r2SCAN predicts that Y6Al2Sb (Immm, #71) has an avg. Bader charge (Y) of 1.06 e, an avg. Bader charge (Al) of -2.08 e and an avg. Bader charge (Sb) of -2.18 e.
r2SCAN+U predicts that Rb2SrNpO4 (P2/m) has an avg. Bader charge (Rb) of 0.81 e, an avg. Bader charge (Sr) of 1.56 e, an avg. Bader charge (Np) of 2.40 e and an avg. Bader charge (O) of -1.39 e.
r2SCAN predicts that Pd4Ag3Bi2 (P-3m1, #164) has an avg. Bader charge (Pd) of -0.29 e, an avg. Bader charge (Ag) of 0.06 e and an avg. Bader charge (Bi) of 0.49 e.
r2SCAN predicts that CaRh3P2 (C2/m, #12) has an avg. Bader charge (Ca) of 1.40 e, an avg. Bader charge (Rh) of -0.25 e and an avg. Bader charge (P) of -0.33 e.
r2SCAN predicts that Mg2MnNi2 (Immm, #71) has an avg. Bader charge (Mg) of 1.55 e, an avg. Bader charge (Mn) of 0.00 e and an avg. Bader charge (Ni) of -1.55 e.
r2SCAN+rVV10 predicts that (NF4)(BF4) (Pbcm, #57) has an avg. Bader charge (B) of 2.52 e, an avg. Bader charge (N) of 1.43 e and an avg. Bader charge (F) of -0.49 e.
r2SCAN+rVV10 predicts that C8H12F6N3P (P-1, #2) has an avg. Bader charge (C) of 0.46 e, an avg. Bader charge (H) of 0.11 e, an avg. Bader charge (P) of 3.99 e, an avg. Bader charge (N) of -1.33 e and an avg. Bader charge (F) of -0.83 e.
r2SCAN+U gives KMnAmWO6 (P21, #4) an avg. Bader charge (K) of 0.84 e, an avg. Bader charge (Mn) of 1.58 e, an avg. Bader charge (Am) of 2.13 e, an avg. Bader charge (W) of 3.15 e and an avg. Bader charge (O) of -1.28 e.